Calculated properties

crystal & symmetry & functional & result \\
\hline
potassium silver nickel fluoride (K$_{2}$AgNiF$_{6}$) & Fm-3m, cubic & GGA-PBE & N(E) within ~0.2 eV of E$_{F}$ 0.164 states/eV per atom; spin polarization P close to the Fermi level 99.61 %; largest local magnetic moment (spin contribution) 1.075 μ_B \\
FeNi3Si2 & P-3m1 & WC & magnetic moment 0.2 μ_B/atom \\